Task: estimate the r2SCAN+rVV10 on rescaled rev-vdW-DF2 geometries result for one Al dopant at a first-layer Mo lattice site of the Mo(110) slab (remark: the same calculation in rev-vdW-DF2 missed its lab check on pure metals).
Answer: Al-for-Mo substitution energy vs. solid aluminum and molybdenum -1.41 eV and segregation energy relative to the equivalent site 4.4 Å below the surface (negative if this site is favored) -0.78 eV

Q: What does ωB97M-V without VV10//ωB97X-D3(BJ) give for gaseous SiF4(NH3) (name: amminetetrafluorosilicon) (remark: not checked against measurements)?
A: The isotropic static electronic polarizability is 5.26 Å³.

Q: What does r2SCAN meta-GGA give for an O atom (bonded to 1 In, 1 Ga and 1 Zn; 3.63 Å from the defect) at interstitial H (charge -1; as a hydroxyl; nearest metals Ga at 2.5 Å, Zn at 2.5 Å, In at 2.7 Å, Zn at 3.0 Å and In at 3.1 Å) in InGaZnO₄ (amorphous, low density, 5.24 g/cm³) (remark: not checked against measurements; a learned potential made the glass; it may ionize in a larger cell; metals trap two of the electrons, and in HSE06 such forms are almost never as stable as charge +1; includes a lasting rearrangement of the glass; without the cell's charged background, about 0.2 eV higher per unit of positive charge; with the core hole its sign may differ)?
A: The ΔEB(O 1s, initial state) with respect to the pristine-film O average is -0.13 eV and the defect-induced initial-state shift in the O 1s binding energy of the same atom is 0.04 eV.

Task: estimate the HSE06 hybrid DFT result for an interstitial Os atom (Osᵢ) in diamond cubic Si [Fd-3m, #227] (lowest-energy configuration for each charge state).
Answer: ΔV_rel (q = +2, EF = EV) 2.3 Å³, relaxation volume of the defect with charge +2, electron chemical potential at the CBM -3.4 Å³, ∂E^f/∂ε_biax, (001) plane, tensile ε > 0, q = +2, EF = VBM -18 meV/% and strain derivative of the defect formation energy under uniaxial tension along [110], charge state +2, Fermi level at the VBM -8 meV/%

Task: estimate the r2SCAN+rVV10 result for EtSH adsorbed on α-quartz SiO2(0001) with 9.7 geminal silanols per nm² (coverage 0.70 per nm², intact) (remark: this method missed its lab check).
Answer: adsorption energy (negative if bound) -0.44 eV

Task: estimate the PBE0-D3(BJ)//ωB97X-D3(BJ) result for O⁺ fragment ion production via e⁻ + ReOCl₃ → ReCl₃ + O⁺ + 2e⁻ in the gas phase (remark: not checked against measurements).
Answer: Eth (thermochemical, 0 K) 20.00 eV

Q: What does r2SCAN meta-GGA give for an O vacancy holding one H (charge 0; with one electron trapped on metals) in amorphous GaZnO_x (Ga/Zn = 2/1) (remark: not checked against measurements; a learned potential made the glass; such forms are almost never the stable ones; some sites may ionize in a larger cell)?
A: The mean overall electron spin resonance rms line width due to In, Ga and H hyperfine structure across 14 sites is 88.9 mT, the rms width of the whole ESR spectrum from In, Ga and H hyperfine splittings (smallest of 14 sites) is 42.4 mT, the square root of the second central moment of the full In, Ga and H EPR hyperfine pattern, maximum over 14 sites is 148.0 mT and the 1σ spread over 14 sites in the rms width of the full EPR spectrum due to In, Ga and H hyperfine splittings is 33.4 mT.

Q: What does DD-r2SCAN give for a Si dopant on a N site (Si_N) in alpha-GaN (net magnetization 1 μB (q = +2), 2 μB (q = +1), metastable geometry for q = +2) (remark: one charge is never the lowest (negative U); the same atoms are lower as another defect; the carrier changes its orbital on the way; such barriers missed their lab check, and real ones can be far lower)?
A: The hole capture barrier from Marcus theory (initial charge state +1) is 0.01 eV.